DFT results

Ca$_6$Ni$_2$Zn$_3$As$_6$ (calcium nickel zinc arsenide) (space group P-62m) was studied in r2SCAN+rVV10, where its formation energy equals -0.90 eV/atom. Within r2SCAN meta-GGA, ThAl$_2$La$_6$BaN$_6$ (space group Amm2) is found to have a formation energy of -1.20 eV/atom.